Calculations on a neutral vacancy (v_Nb) in columbium (Nb) (32-atom supercell, elemental reference states) with r²SCAN (remark: doubtful) yield a ΔE_f of 2.6 eV. Measurements on Nb (bcc, Im-3m) find a vacancy formation energy of 2.75 eV.

With r²SCAN+D3(BJ), we obtain for a neutral Ga-on-Te antisite in Ga4TeSeS2 (space group P3m1) (32-atom cell, from the pure elements) (remark: doubtful: it includes the strain energy of another functional's geometry) a ΔE_f of 2.4 eV.

With PBEsol, we obtain for a neutral Ga-on-Sb antisite (next to 3 Ga and 1 In) in InGaSb2 (space group P1) (36-atom cell, from the pure elements) (remark: doubtful) a ΔE_f of 1.0 eV.

Calculations on a neutral Re vacancy in a sheet of MoReS4 (36-atom cell, from the pure elements) with PET-OMat-S (machine-learned potential) yield a ΔE_f of 2.7 eV.

Calculations on a neutral missing P atom (v_P) in rock-salt scandium monophosphide (supercell of 32 atoms, under scandium-rich conditions) with PBE yield a ΔE_f of -0.2 eV.

Calculations on a neutral Si-on-N antisite in chalcopyrite MgSiN2 (space group I-42d) (32-atom cell, from the pure elements) with MACE-MPA-0 (machine-learned potential) yield a ΔE_f of 7.0 eV.

With r²SCAN, we obtain for neutral interstitial H (H_i) in nickel(II) metaphosphate (NiP2O6) (space group P-31m, no. 162) (27-atom supercell, elemental reference states) (remark: not the ground state; doubtful: it includes the strain energy of another functional's geometry) a ΔE_f of 2.0 eV.

Calculations on neutral antisite Sn on the Hf sublattice (Sn_Hf) in Hf2CSn MAX phase (space group P63/mmc, no. 194) (32-atom supercell, elemental reference states) with MACE-MPA-0 (machine-learned potential) yield a ΔE_f of 3.8 eV.

With MACE-MPA-0 (machine-learned potential), we obtain for a neutral missing Al atom (v_Al) in InAlS3 (space group R-3, no. 148) (30-atom supercell, elemental reference states) a ΔE_f of 4.1 eV.

With PBE, we obtain for a neutral missing P atom (v_P) (site 1 of 3) in In3Al2P5 (space group Imm2, no. 44) (30-atom supercell, elemental reference states) (remark: doubtful: it includes the strain energy of another functional's geometry) a ΔE_f of 2.5 eV.

Calculations on a neutral N vacancy in GaN (space group P63mc) (under +3.6% of biaxial strain in the (0001) plane, 36-atom cell, N-rich) with PBE yield a ΔE_f of 3.4 eV.

Calculations on neutral antisite Ti on the Mo sublattice (Ti_Mo) in MoTi (space group Pm-3m, no. 221) (supercell of 32 atoms, under molybdenum-rich conditions) with PBEsol yield a ΔE_f of 0.1 eV.

Calculations on a neutral missing Cu atom (v_Cu) in Mn6FeCu (space group Pm-3, no. 200) (32-atom supercell, elemental reference states) with r²SCAN (remark: doubtful: it includes the strain energy of another functional's geometry) yield a ΔE_f of 1.2 eV.

With r²SCAN, we obtain for neutral antisite S on the Sn sublattice (S_Sn) in TiSnS3Se (space group P3m1, no. 156) (24-atom supercell, elemental reference states) (remark: doubtful: it includes the strain energy of another functional's geometry) a ΔE_f of 2.5 eV.

With MS2, we obtain for neutral interstitial Pb (Pb_i) in rock-salt lead monoselenide (supercell of 32 atoms, under lead-rich conditions) (remark: doubtful) a ΔE_f of 2.8 eV.

Calculations on a neutral missing Si atom (v_Si) (next to 4 Hf and 4 Si) in C49 hafnium disilicide (supercell of 30 atoms, under hafnium-rich conditions) with PET-OMat-S (machine-learned potential) yield a ΔE_f of 0.7 eV.